First-principles data

| formula | symmetry | system | theory | electronic DOS in a window of about ±0.4 eV centered on the Fermi energy [states/eV per atom] |
|---|---|---|---|---|
| BaFeCoP₂ | No. 119 | neutral Co-on-Fe antisite (Co(Fe)), 25-atom host supercell | HISS | 0.301 |